formula, space group, system, method, remark, result
Sr2AgGeSi2, Fmmm, "neutral O interstitial, supercell size: 24 atoms", rMS-RPBEl, "doubtful: the average over energy may be far from the value at the Fermi level itself, and can even change the other way", density of states within about 0.4 eV of the Fermi energy 0.231 states/eV per atom
Zr8CuNiGa2, P422, -, r2SCAN, -, density of states within about 0.4 eV of the Fermi energy 1.160 states/eV per atom; mixing enthalpy with respect to P4/mcc Zr4NiGa and P4/mcc Zr4CuGa 3.981 meV per atom
Rb2VBr6, Fm-3m, "neutral Rb self-interstitial, supercell size: 36 atoms", r2SCAN, -, density of states within about 0.4 eV of the Fermi energy 0.250 states/eV per atom; spin polarization near E_F 99.15 %; total magnetic moment per cell 5 Bohr magnetons; maximum site-projected spin moment 1.339 Bohr magnetons
NbS, P-3m1, "Pd substituting for Nb, 1 in 18", GFN1-xTB (tight binding), -, density of states within about 0.4 eV of the Fermi energy 1.536 states/eV per atom
TiTe4, P4/mcc, -, PBEsol, -, density of states within about 0.4 eV of the Fermi energy 0.323 states/eV per atom; Hill shear modulus 22.76 GPa; isotropic Young's modulus in the Voigt–Reuss–Hill (VRH) scheme 56.48 GPa; stiffness matrix element C11 88.04 GPa; stiffness matrix element C12 15.81 GPa; stiffness matrix element C13 22.65 GPa
IrRhCo10Ni2, Pm, -, SOGGA, -, density of states within about 0.4 eV of the Fermi energy 1.233 states/eV per atom; spin polarization near E_F -48.44 %; maximum site-projected spin moment 1.754 Bohr magnetons
Hf3Ta2S2Se8, Cm, "neutral missing Ta atom (next to 1 S and 5 Se), supercell size: 30 atoms", rVV10, doubtful: it relaxed to a cell whose proportions differ from the given one's by over 8%, density of states within about 0.4 eV of the Fermi energy 0.281 states/eV per atom
D022 NbAl3, -, "Sc on the Nb site, 11.1% Sc-doped", TM, -, density of states within about 0.4 eV of the Fermi energy 0.227 states/eV per atom
Nb4AuSiC2, P-6m2, "P on the C site, 1 out of 8", AM05, -, density of states within about 0.4 eV of the Fermi energy 0.516 states/eV per atom
ScPd2Zn3, P6/mmm, "Au on the Zn site, 1 out of 18", HSE06, -, density of states within about 0.4 eV of the Fermi energy 0.443 states/eV per atom
TaW3Mo3N7, Cm, "neutral W vacancy (site 1 of 3), 42-atom cell", PBEsol, -, density of states within about 0.4 eV of the Fermi energy 0.405 states/eV per atom
Mg6AuBi2, P-62m, "neutral missing Mg atom (10-fold site), supercell size: 27 atoms", vdW-DF-C09, -, density of states within about 0.4 eV of the Fermi energy 0.350 states/eV per atom
Ca2Pt4AgGa3, P-4m2, -, r2SCAN+SOC, -, density of states within about 0.4 eV of the Fermi energy 0.356 states/eV per atom
6R-TaSe2, R3m, "Sb on the Se site (site 2 of 4), 1 out of 16", rVV10, -, density of states within about 0.4 eV of the Fermi energy 0.606 states/eV per atom
Co4Pd2Ni, R3m, "Ir on the Co site (next to 9 Co and 3 Ni), 25% Ir-doped", r2SCAN, -, density of states within about 0.4 eV of the Fermi energy 1.011 states/eV per atom; spin polarization near E_F -58.69 %; total magnetic moment per cell 7.861 Bohr magnetons; maximum site-projected spin moment 2.071 Bohr magnetons
IrAgCu6, P4/mmm, "neutral missing Ag atom, supercell size: 32 atoms", r2SCAN+SOC, -, density of states within about 0.4 eV of the Fermi energy 0.595 states/eV per atom